Simulation summary

α-Al2O3 (space group R-3c), La on Al's site next to La on Al's site, charge +1, spin 1/2, about C1 symmetry, nucleus: Al with 6 O at 1.81 to 1.97 Å, 1.97 Å from the atom with the most spin by DD-PBE0 on HSE06 geometries (remark: the isotropic part lacks core polarization) → a_iso(²⁷Al) -9.24 MHz, axial part b of the aluminum-27 hyperfine interaction (A∥ = A_iso + 2b) 2.30 MHz
2H-AlN, nearest-neighbor O_N–Si_Al pair, charge -1, spin 1/2, about Cs symmetry, nucleus: Al with 4 N at 1.86 to 1.89 Å, 3.04 Å from the atom with the most spin, mean of 2 alike by r²SCAN on HSE06 geometries (remark: the isotropic part lacks core polarization) → a_iso(²⁷Al) 24.6 MHz, axial part b of the aluminum-27 hyperfine interaction (A∥ = A_iso + 2b) 0.99 MHz